When a two-dimensional structure of NaIn2Ga3O6 is calculated with DFT (PBEsol) (remark: doubtful: it includes the strain energy of another functional's geometry), the energy of mixing from InGaO2 and NaGaO2 as such sheets is -68.26 meV/atom.